First-principles data

We ran r²SCAN+rVV10 on a wurtzite-phase Al$_{0.67}$Sc$_{0.33}$N (0001) layer between two grounded Ti-terminated TiN (111) contacts (8 cation planes thick, ordered alloy with zigzag chains of the rarer cation, rock-salt TiN strained to fit the film, single domain, with Al in place of the metal of the electrode's first plane at its top interface, polarized away from the top interface, at the interface that the polarization points toward) (remark: not checked against measurements; the electrode is strained by up to 5.6%; an interface reacted) and found that its distance along the interface normal from the film's last cations to the 1st electrode layer is 2.58 Å, its first-layer buckling of the electrode is 0.26 Å, its net Bader charge on the half of the electrode adjacent to the interface is 0.14 e/nm², its average Bader charge per N atom in the film's outermost N layer is -2.23 e and its maximum N–cation rumpling at the film's termination (positive for N outward) is -0.51 Å.